Simulation summary

| crystal | space group | functional | calculated widest gap near the Fermi level [eV] | calculated gap between filled and empty levels [eV] |
|---|---|---|---|---|
| SnSi4C5 | R3m, No. 160 | PBE+D2 | 1.080 | 1.080 |